Calculated properties

When tetragonal potassium palladium(II) chloride in P4/mmm is calculated with optB88-vdW (remark: doubtful), the hole effective mass mh* harmonically averaged over directions is 2.552 m_e. We ran PBEsol+U on hexagonal BaCdOS in P6_3mc (remark: doubtful) and found that its hole effective mass mh* harmonically averaged over directions is 2.809 m_e.